Calculated properties

r²SCAN predicts that an H atom (neighbours Ga at 1.63 Å (which has 3 O), Zn at 1.73 Å (2 O); nearest O at 2.49 and 2.73 Å) at an O vacancy holding two H (charge 0; as two H on metals; the missing O was bonded to 1 Ga and 2 Zn; nearest metals Zn at 1.7 Å, Ga at 2.2 Å, Zn at 2.6 Å, Zn at 3.3 Å and Ga at 3.7 Å) in amorphous InGaZnO4 with a low mass density of 5.53 g cm⁻³ (remark: such values missed their lab check, which had only other elements; a learned potential made the glass; includes a lasting rearrangement of the glass) has a ²H C_Q of 0.079 MHz and a ηQ of 0.26.

HSE06 on r²SCAN geometries predicts that a Zn atom (bonded to 4 O at 1.94 to 1.99 Å) in a-In–Ga–Zn–O with cation ratio In:Ga:Zn = 2:1:3 (non-defective cell, melt-quench realization 2) (remark: such values missed their lab check; a learned potential made the glass) has a ⁶⁷Zn NMR quadrupolar coupling parameter C_Q of 13.3 MHz.

optB88-vdW on rev-vdW-DF2 geometries gives an ordered monolayer of the amine C18H39N (R-NH2 → RNH2*, R = octadecyl) on adsorbate-free Cu(100) surface (3.94 molecules per square nanometre, with 1 in the computational cell) (remark: this kind of calculation missed its lab check; such changes were mostly too negative; noisy by about 0.05 eV) a WF shift vs. uncoated substrate of -2.41 eV.

r²SCAN gives an O atom (bonded to 2 In and 2 Ga; to 1 In and 2 Ga without the defect; 3.11 Å from the defect) at an O vacancy (charge +2; the missing O was bonded to 1 In and 3 Ga; nearest metals In at 2.0 Å, Ga at 2.3 Å, Ga at 2.5 Å, Ga at 2.6 Å and Ga at 2.9 Å) in a-In-Ga-O (cation ratio In:Ga = 1:1) (remark: not checked against measurements; a learned potential made the glass; without the cell's charged background, about 0.2 eV higher per unit of positive charge; with the core hole its sign may differ) an initial-state contribution to the O 1s binding energy shift from the average over O atoms in the defect-free film of 0.37 eV and an initial-state chemical shift of the O 1s XPS binding energy from the same atom's defect-free value of 0.17 eV.

r²SCAN predicts that a lattice vacancy paired with a substitutional carbon dopant in Si (elemental silicon) (total spin moment of 0 μB in the 0 charge state and 1 μB in the -1 charge state) (remark: the spin is unsure; may be a broken-symmetry spin state; such energies were too low in their lab check) has a vertical transition energy for radiative electron capture, initial charge state 0 of 0.28 eV, a vertical photoionisation energy for electron release from charge state -1 of 0.44 eV, an Eem for hole capture at q = -1 (vertical, if radiative) of 0.34 eV and a vertical photoionisation energy for hole release from charge state 0 of 0.50 eV.

r²SCAN gives an isolated [2-1-10] wire in vacuum, 0.48 nm in diameter, of MoP (molybdenum monophosphide) (P-6m2, no. 187) (4 atoms/cell, cell formula Mo2P2) (remark: not checked against measurements) an E − E_bulk per atom at 0 K of 1.713 eV/atom and a (E − E_bulk)/A at 0 K (A the nominal surface area) of 2.27 J m-2.

optB88-vdW//rev-vdW-DF2 predicts that ring-C5 adsorbed on Mo(321) (ring-C5: a ring of bare carbon atoms) (remark: the same calculation in rev-vdW-DF2 missed its lab check) has an energy of formation from CH4(g) and H2(g) of 7.53 eV.

r²SCAN gives migration of the hydrogen interstitial in GaSb (gallium(III) antimonide) (path: the lowest for long-range travel, charge +1) (remark: a rival form or path lies close; not checked against measurements) an Em(ΔV/V0 = -1.5%, hydrostatic strain) of 0.531 eV, an Em(ΔV/V0 = +1.5%, hydrostatic strain) of 0.583 eV, a lowest migration barrier over all orientations under -2% biaxial strain in the (001) plane of 0.490 eV, a lowest migration barrier over all orientations under +2% biaxial strain in the (001) plane of 0.543 eV, a migration energy at -1% strain under uniaxial stress along [110], most favorable orientation of 0.550 eV and a migration energy at +1% strain under uniaxial stress along [110], most favorable orientation of 0.560 eV.

r²SCAN+rVV10 predicts that a Cl atom (bonded to B, and to Ru of the surface) of intact adsorbed BCl3 on Ru(0001) with one hcp-bound O atom per four top-layer Ru atoms (2×2 periodicity) (surface coverage 0.99 nm⁻²) (remark: at best metastable, as a reacted form is lower) has a r(Cl-B) of 1.92 Å, a r(Cl_ads–Ru_surf) of 2.52 Å and a vertical offset Δz from the highest non-H atom of the pre-adsorption surface of 1.3 Å.

CCSD(T)//ωB97X-D3(BJ) gives gaseous InHEt (name: ethylhydridoindium) (remark: not checked against measurements) an IP_vert of 7.00 eV, an adiabatic ionization energy of 6.14 eV, an electron affinity (vertical) of 0.92 eV, an AEA of 1.35 eV and a vertical electron detachment energy of the anion of 1.60 eV.

PBE0-D3(BJ)//ωB97X-D3(BJ) predicts that the gas-phase dissociative electron attachment e⁻ + MoCp2(OH) → MoCp2 + OH⁻ (remark: not checked against measurements) has a 0 K thermochemical threshold energy of 1.44 eV.

B3LYP-D4/C-PCM with 12 explicit outer waters gives aqueous C6H11N3O2²⁺ (singlet, protonated at amine N, carboxyl O and ring N ×2; ligand, in any protonation state: L-histidinate) an average number of H-bonds donated to outer-shell waters of 6 and a mean number of HOH···solute hydrogen bonds from the outer waters of 1.7.

transition-state theory on r²SCAN+rVV10 predicts that one CO2 molecule in amorphous SiO2 of ordinary density, built by bond switching (at one cell's bottleneck, in a ring of 7 Si and 7 O atoms, centred 2.04 Å from the nearest atom of the undisturbed glass, closest contact C to O 2.38 Å) (remark: not checked against measurements; the glass is a bond-switching model; uncertain by an order of magnitude or more; a real film may be far more permeable) has a common logarithm of that cell's permeation coefficient in mol/(m s Pa) for a dilute gas at 200 °C of -26.0, a common logarithm of that cell's permeation coefficient in mol/(m s Pa) for a dilute gas at 400 °C of -22.9 and a common logarithm of that cell's permeation coefficient in mol/(m s Pa) for a dilute gas at 900 °C of -19.7.

HSE06 on r²SCAN geometries gives an In atom (bonded to 6 O; 3.68 Å from the defect) at an O vacancy (charge +2; the missing O was bonded to 2 In, 1 Ga and 1 Zn; nearest metals Zn at 2.2 Å, Ga at 2.4 Å, In at 2.4 Å, In at 2.6 Å and Zn at 3.5 Å) in a-In–Ga–Zn–O with cation ratio In:Ga:Zn = 2:1:1 (remark: such values missed their lab check, which had only other elements; a learned potential made the glass) a ¹¹⁵In nuclear quadrupole coupling constant (C_Q) of 186 MHz.

r²SCAN+rVV10 gives (Mg, F) co-doped rutile TiO2 with 1 Mg replacing Ti and 2 F replacing O in 8 formula units (lowest-energy configuration found, relaxed to zero stress, space group C2/m) (remark: not checked against measurements) an oxygen character of the valence-band-edge states of 0.94, a relative contribution of Ti orbitals to the CB edge of 0.93 and a relative contribution of O orbitals to the CB edge of 0.06.

ωB97M-V/SMD//B3LYP-D4 predicts that the first transition state in the aqueous cleavage of the Si-O bond of Si(CH=CH2)(OH)2-OSiH3 (a cluster model of a low-k film or a silane's monolayer) by HF (3 further explicit waters, etchant at 1 mol/L, associative path; at this point: Si-F forms and 2 H transfers) has a Si-O WBO (bond to leaving group) of 0.59, a partial charge on the central Si from IAO population analysis of 1.79 e, an IAO atomic charge on the departing O atom of -1.04 e and a WBI of the forming Si–F bond of 0.32.

optB88-vdW//rev-vdW-DF2 gives the reaction MoO2Cl* → MoOCl* + O* on Mo/N-terminated β-Mo2N(001) (remark: the same calculation in rev-vdW-DF2 missed its lab check) a forward activation barrier from the adsorbed reactant of 0.94 eV.

r²SCAN gives interstitial hydrogen paired with interstitial fluorine in Ge (germanium) (experimental lattice constants, q = 0, C_3v point group) (remark: the structure may be metastable in r2SCAN) a minimum H-Ge bond distance at the defect in the 64-site cell with one k-point of 1.557 Å, a d(F–Ge) at the defect (64-atom host supercell, 1 k-point) of 1.894 Å and a total magnetic moment (spin contribution) of 0 μB.

DD-PBE0 on HSE06 geometries gives interstitial hydrogen paired with substitutional phosphorus on the silicon site in zinc blende SiGe (F-43m, no. 216) (an ordered alloy, charge +1, spin 1/2, about C3v symmetry, nucleus: Ge with 1 H at 1.85 Å and 3 Si at 2.36 Å, with the most spin) (remark: this charge is never the stable one) a Voronoi atomic spin population ρ of 0.277 electrons.

HSE gives Cl on O's site next to a vacancy of O in α-Al2O3 (R-3c) (charge 0, spin 1/2, about C1 symmetry, nucleus: O with 3 Al at 1.78 to 1.86 Å, 2.56 Å from the atom with the most spin) a smallest-magnitude principal value of the ¹⁷O hyperfine tensor of -65.4 MHz, a ¹⁷O HFC principal value Aii (second largest in magnitude) of -65.5 MHz, an oxygen-17 hyperfine interaction tensor eigenvalue farthest from zero of -88.1 MHz and a core-polarisation term of the isotropic ¹⁷O HFCC of 4.96 MHz.

RPBE on rescaled rev-vdW-DF2 geometries predicts that Mo/Si-terminated tetragonal MoSi2(110) with one Si atom 2.3 Å below the surface replaced by B (remark: the same calculation in rev-vdW-DF2 missed its lab check on pure metals) has a ΔE_sub (B from BH3(g) − 3/2 H2(g), Si to Si(s)) of 0.75 eV and an impurity segregation energy, E(this site) − E(same site type 4.5 Å deep) of -0.10 eV.

BEEF-vdW on rev-vdW-DF2 geometries gives an ordered monolayer of the amine C12H27N (R-NH2 → RNH2*, R = dodecyl) on (001) face of bare monoclinic WO3 (remark: this kind of calculation missed its lab check) a coverage Γ with the lowest energy per adsorbed molecule (1.84 or 3.69) of 1.84 molecules/nm².

r²SCAN+rVV10 predicts that a free-standing (010) film of 6 cation layers cut from polar orthorhombic (Pca21) HfO2 (polar axis c, 1×2 cell, bare) (remark: the same calculation in HSE06 missed its lab check; the k-mesh can miss a band edge) has a bulk-referenced ionization potential (average of the two surfaces) of 7.86 eV.

ωB97X-D3(BJ) predicts that the transition state of the gas-phase abstraction reaction between HfCl4 and SiCl3 to give HfCl3 and SiCl4 (on the doublet potential energy surface) has a spin density summed over the first reactant's atoms of 0.48.

optB88-vdW//rev-vdW-DF2 gives H loss from cyclo[CCHCH(O)CHCHCH]* to the surface, giving cyclo[CCH(O)CHCCHCH]* + H*, on W(110) (remark: not checked against measurements) an energy of reaction with all species adsorbed separately of 0.27 eV.

rev-vdW-DF2//r²SCAN+rVV10 predicts that an inhibitor layer of acetic acid (bound by AcOH + OH* → C2H3O2* + H2O) on hydroxylated m-ZrO2(-111) with 4.5 bridging OH/nm² (1.33 nm² surface unit cell) (remark: r2SCAN+rVV10 missed its lab check on layers' densities and losses) has a saturation coverage, until sites run out or further molecules gain over 1.0 eV less than the first of 4.5 molecules per nm².

ωB97X-D3(BJ) predicts that gaseous TiCl4(PH3) (name: tetrachloro(phosphine)titanium) has a Hirshfeld charge of the titanium atom of 0.34 e, an algebraically smallest Hirshfeld charge of an individual chlorine atom of -0.15 e, a highest net charge on an individual chlorine atom from Hirshfeld population analysis of -0.14 e and a phosphine Hirshfeld charge of 0.23 e.

r²SCAN ΔSCF on r²SCAN+rVV10 geometries gives a surface Ru atom (bonded to 6 Al and 4 Ru, and to Br of the adsorbate; 0.1 Å above the adsorbate-free surface's top heavy atom; one of 2 alike) beside reacted HBr (split into Br (on Al and Ru) and H (on Ru)) on clean (110) surface of RuAl (surface coverage 1.00 nm⁻²) (remark: its lab check passed, but had no case like this; other products may be lower) a ΔEB(Ru 3d5/2) relative to the substrate line of 0.03 eV, a Ru 3d5/2 BE shift from the substrate line (initial-state part only) of 0.16 eV and a Ru 3d5/2 XPS shift due to final-state effects, measured from the substrate's own peak of -0.13 eV.

RPA@PBEsol//r²SCAN+rVV10 gives atomic nitrogen adsorbed on the clean (111) facet of Ir (coverage of 0.98 nm⁻²) a ΔE_ads (negative means binding) of -4.65 eV.

rev-vdW-DF2 predicts that Ni(iPr-amd)2 adsorbed on Al/Ni-terminated NiAl(110) (iPr-amd: N,N'-diisopropylacetamidinate) (remark: this method missed its lab check) has a binding energy to the surface (negative if bound) of -2.07 eV and a formation energy w.r.t. Ni(s) + CH4(g) + NH3(g) + H2(g) of 12.92 eV.

ωB97M-V/SMD//B3LYP-D4 predicts that the aqueous cleavage of the Si-O bond of SiF3-OGe(OH)3 (a cluster model of SiGe's oxide) by HF with H3O⁺ (3 further explicit waters, etchant at 1 mol/L, its parts already together, associative path) (remark: this method missed its lab check) has a G(TS4) − G(separated reactants) for Si-O cleavage at 25 °C of 26.9 kJ mol⁻¹ and a relative Gibbs energy of the post-reaction complex (25 °C, separated reactants as zero) of 19.0 kJ mol⁻¹.

TASK gives oxygen vacancy with incorporated hydrogen near the interface between amorphous HfO2 and the amorphous In2O3 beneath it (0.6 Å into the a-In2O3 from interface 1) (remark: one site in one model; shallow levels aren't counted; the passivant doesn't stay bonded at the defect; includes a wider rearrangement of the stack) a stable defect charge at EF − EV = 0, with EV that of a-In2O3 of 3 e and a stable charge state at the CBM of amorphous In2O3 of 1 e.